Calculated properties

formula & symmetry & case & functional & result \\
\hline
LaMn2Si2C & P4/mmm & FM & LDA (VWN) & density of states within about 0.4 eV of the Fermi energy 0.733 states/eV per atom; spin polarization near the Fermi level -1.75 %; maximum local spin moment 0.067 Bohr magnetons \\
NiMgAs & F-43m & lattice fixed to that of NiZnAs & mBEEF & density of states within about 0.2 eV of the Fermi energy 0.466 states/eV per atom; ⟨vF⟩ 6.428 10⁵ m/s; maximum local spin moment 0.000 Bohr magnetons \\
Si3Se4 & C2/m & lattice fixed to that of Ge3Se4 & r²SCAN & mean nearest-neighbor separation 2.540 Å; average distance from the Si site to its 6 nearest neighbors 2.696 Å \\
ordered Rb0.5Li1.5S & C2/m & +2.25% (100) biaxial strain & GGA-PBEsol & E(ε) − E(0) 2.563 meV atom⁻¹; average in-plane normal stress (+ tensile, − compressive) 1.010 GPa \\
NbW6Al & P4/mmm & +2.4% biaxial strain in the (001) plane, other dimensions held & TM & density of states within about 0.2 eV of the Fermi energy 0.781 states/eV per atom \\
In2PbFeCl6 & R-3 & -1.6% strain applied along the [11-20] axis & GGA-PBEsol & magnetic moment per atom 0.40 μB per atom \\
α-Li3N & - & +1% (0001) biaxial strain & r²SCAN & E(ε) − E(0) 1.048 meV atom⁻¹; average in-plane normal stress (+ tensile, − compressive) 1.529 GPa \\
CrNi3 & Pmmn & - & r²SCAN & density of states within about 0.2 eV of the Fermi energy 1.091 states/eV per atom; spin polarization near the Fermi level 52.58 %; maximum local spin moment 1.859 Bohr magnetons \\